{"compound": "dicobalt hexacarbonyl tert-butylacetylene adsorbed on bare MgO(100)", "system": "coverage 0.71 per nm², intact", "method": "r2SCAN+rVV10", "shortest O(adsorbate)-Mg(surface) bond length [Å]": 2.48, "largest change in C–H bond distance upon adsorption [Å]": 0.023, "largest change in Co–C bond distance upon adsorption [Å]": -0.017, "maximum change in Co–Co bond length upon adsorption [Å]": 0.011}